With transition-state theory on RPBE with r2SCAN+rVV10's prefactor, we obtain for an individual Ta atom on an uncovered TiN(100) substrate (remark: the same calculation in r2SCAN+rVV10 missed its lab check on barriers; the program warned about an electronic state) a rate constant k_hop(25 °C) per path, easiest direction of 320000 s⁻¹, a rate constant k_hop(100 °C) per path, easiest direction of 7.1e+06 s⁻¹, a rate constant k_hop(250 °C) per path, easiest direction of 2.4e+08 s⁻¹ and a rate constant k_hop(400 °C) per path, easiest direction of 1.7e+09 s⁻¹.
With r²SCAN, we obtain for interstitial Al in amorphous Ta36Si14N50 (geometry-optimized from the largest cavities, site average) (remark: not checked against measurements; a learned potential made the glass; the glass settled further at some sites) a heat of solution relative to bulk Al of -0.61 eV.
Calculations on gaseous FSO3H (name: fluorosulfonic acid) with B2GP-PLYP-D3(BJ)//ωB97X-D3(BJ) (remark: not checked against measurements) yield an adiabatic EA with the anion optimized to a complex of weakly interacting fragments of 2.29 eV and a VDE of the anion (dissociated into weakly bound fragments) of 4.29 eV.
Calculations on the step along [1-11] on the (110) surface of MoSi2 (C11b structure, unreconstructed, one layer high, from the vicinal (4 3 -1) surface with terraces 13.7 Å wide, lowest-energy edge termination in PBEsol at midway chemical potentials, whose least coordinated atom is Si with 5 neighbours, stoichiometric, for the Si atom with 5 neighbours within 3.13 Å) with PBEsol yield an outward relaxation perpendicular to the vicinal surface relative to the bulk-terminated position of -0.07 Å and an average relative bond-length change Δd/d_bulk of -2.9 %.